compound	system	theory	DOS within ~0.2 eV of E_F [states/eV per atom]
WNBr	two-dimensional structure	RPBE	0.571